In4P3As (R3m) was studied in r²SCAN, where its lowest zone-center optical phonon frequency (negative if imaginary) equals 40.59 cm^-1. Within rev-vdW-DF2, WVS4 (R3m) is found to have an electronic density of states near the Fermi level (within about 0.2 eV) of 0.355 states/eV per atom, a spin polarisation of the electronic states near the Fermi level of -36.71 % and a maximum local spin moment of 0.650 μ_B. Eu2Zn2GeSn (P-6m2) was studied in HSE (remark: doubtful: it relaxed to a cell whose proportions differ from the given one's by over 8%; without LO-TO splitting), where its top zone-centre optical mode equals 215 cm^-1. Nb2Ru3Mo4 (P-3m1) was studied in MACE-MPA-0 (machine-learned potential), where its elastic stiffness constant C44 equals 58.00 GPa, its ν_H equals 0.390, its speed of sound (longitudinal, polycrystalline) equals 5.845 km s⁻¹, its polycrystalline transverse sound velocity equals 2.479 km s⁻¹ and its θ_D^el equals 332.6 K.